DFT results

crystal & functional & result \\
\hline
F$\bar{4}$3m GaP (110) on R$\bar{3}$m RbYS$_2$ (10$\bar{1}$1) & r2SCAN+rVV10 with HSE06 band edges & band offset VBM(GaP) − VBM(RbYS$_2$) -0.0268 eV; band offset CBM(GaP) − CBM(RbYS$_2$) -1.04 eV \\
I4/mmm Ca$_4$Sb$_2$O (001) on Pnnm CaCl$_2$ (100), lattice match 2 & r2SCAN+rVV10 with HSE06 band edges & band offset VBM(Ca$_4$Sb$_2$O) − VBM(CaCl$_2$) 3.65 eV; band offset CBM(Ca$_4$Sb$_2$O) − CBM(CaCl$_2$) -2.03 eV \\
Ima2 Ba$_2$In$_2$O$_5$ (100) on P4$_2$/mnm GeO$_2$ (110) & r2SCAN+rVV10 with HSE06 band edges & band offset VBM(Ba$_2$In$_2$O$_5$) − VBM(GeO$_2$) 3.09 eV; band offset CBM(Ba$_2$In$_2$O$_5$) − CBM(GeO$_2$) 1.52 eV \\
P4$_2$/nmc HfO$_2$ (100) on P4$_2$/mnm TiO$_2$ (110) & r2SCAN+rVV10 with HSE06 band edges & band offset VBM(HfO$_2$) − VBM(TiO$_2$) -0.460 eV; band offset CBM(HfO$_2$) − CBM(TiO$_2$) 2.47 eV \\